Computed values

| Crystal | System | Functional | Remark | A_iso(¹⁷O) [MHz] | Principal value of A(¹⁷O) with the smallest magnitude [MHz] | ¹⁷O hyperfine principal value (intermediate in magnitude) [MHz] | ¹⁷O hyperfine principal value (largest in magnitude) [MHz] |
|---|---|---|---|---|---|---|---|
| amorphous InGaZnO4 of low density (5.53 g/cm³) | O atom (neighbours Ga at 1.88 Å (which has 4 O), Zn at 2.02 Å (4 O), Zn at 2.04 Å (4 O), In at 2.23 Å (3 O); 4.66 Å from the defect) at an O vacancy holding one H (charge 0; as H on metal; the missing O was bonded to 3 In and 1 Ga; nearest metals Ga at 1.9 Å, In at 2.6 Å, In at 2.6 Å, In at 3.2 Å and Ga at 3.2 Å) | r2SCAN | not checked against measurements; a learned potential made the glass; this form is never the stable one in HSE06 | -49.9 | -36.2 | -36.4 | -77.0 |